Computed values

## NiSi2 (Fm-3m)
PBEsol results
density of states within about 0.2 eV of the Fermi level: 0.298 states/eV per atom
mean Fermi velocity: 6.648 10⁵ m/s